Simulation summary

TASK gives an As vacancy with added 2 F near the interface of Al2O3 on As-terminated In0.5Ga0.5As(001) (1.1 Å into the In0.5Ga0.5As from interface 1, the upper As-terminated (001) face of In0.5Ga0.5As against Al2O3) (remark: one site in one model; shallow levels aren't counted) a lowest-energy charge state over the entire In0.5Ga0.5As bandgap of 1 e.